Computed values

SiTaTi (Cmcm) by HSE06 (remark: doubtful: it includes the strain energy of another functional's geometry) -> formation energy from the elements -0.59 eV/atom
AlGaPSb (R3m) by PET-MAD-S 1.6 (machine-learned potential) -> formation energy from the elements -0.38 eV/atom
CrFeMn2Zr2 (C2/m) by rVV10 (remark: doubtful: it includes the strain energy of another functional's geometry) -> formation energy from the elements -0.17 eV/atom
BaCu2Mg2 (I4/mmm) by MACE-MPA-0 (machine-learned potential) -> formation energy from the elements -0.05 eV/atom
Cu3NaSSe (P3m1) by PET-OMAD-S (machine-learned potential) -> formation energy from the elements -0.32 eV/atom
O5Sn2Zn3 (R3m) by r²SCAN -> formation energy from the elements -1.27 eV/atom
MnNb3Ta2 (R-3m) by SOGGA -> formation energy from the elements 0.03 eV/atom
yttrium orthoscandate (YScO3) (Imma) by MACE-MPA-0 (machine-learned potential) -> formation energy from the elements -3.62 eV/atom
AgCu3Mg4Sb4 (P-43m) by r²SCAN -> formation energy from the elements -0.31 eV/atom
Rb3WO3F3 (R3) by HSE06 -> formation energy from the elements -2.57 eV/atom
AuGeY2 (Amm2) by r²SCAN -> formation energy from the elements -1.01 eV/atom
BaInPtSn2 (Imm2) by MACE-MPA-0 (machine-learned potential) -> formation energy from the elements -0.66 eV/atom
Al4AsP3 (R-3m) by LDA -> formation energy from the elements -0.36 eV/atom
Br2Cl2Rb2Zn (I4/mmm) by PBEsol -> formation energy from the elements -1.59 eV/atom
AgBiSTe (R3m) by r²SCAN -> formation energy from the elements -0.23 eV/atom
GeLaPPd (P4/nmm) by rev-vdW-DF2 -> formation energy from the elements -0.99 eV/atom
As4GeMg2Si (I-4) by HSE06 -> formation energy from the elements -0.38 eV/atom
Ga2LaZr2 (I4/mmm) by r²SCAN -> formation energy from the elements -0.49 eV/atom
AlO2STi4 (P-6m2) by WC -> formation energy from the elements -1.80 eV/atom
Ag3In2PdZr2 (P-4m2) by LAK (remark: doubtful: it includes the strain energy of another functional's geometry) -> formation energy from the elements -0.17 eV/atom
Ag2KRbTe2 (P-3m1) by HSE06 -> formation energy from the elements -0.78 eV/atom
Ga4PNSb2 (Pmm2) by revTPSS (remark: doubtful: it includes the strain energy of another functional's geometry) -> formation energy from the elements 0.01 eV/atom
AsIrO4 (I4_1md) by r²SCAN -> formation energy from the elements -1.00 eV/atom
ilmenite CdSnO3 (R-3) by PBEsol -> formation energy from the elements -1.50 eV/atom
B19 TiNi (Pmma) by optB88-vdW -> formation energy from the elements -0.41 eV/atom [measured: TiNi (phase not stated): formation enthalpy = -67.8 kJ/mol, or -0.351 eV/atom]
AgAsSe4Zn (I-4) by r²SCAN -> formation energy from the elements -0.28 eV/atom
BaCaCdP2 (Cmc2_1) by r²SCAN -> formation energy from the elements -1.13 eV/atom
Cu2AlGaTe4 (I-4) by r²SCAN -> formation energy from the elements -0.39 eV/atom
LaNNi2P (Cmcm) by LDA -> formation energy from the elements -1.01 eV/atom
LaRbSe2 (P-3m1) by WC -> formation energy from the elements -1.83 eV/atom
Mn2Sb2Yb (P-3m1) by HSE06 (remark: not the ground state) -> formation energy from the elements -0.62 eV/atom
PtS3SnTe (P3m1) by HSE06+D3(BJ) -> formation energy from the elements -0.50 eV/atom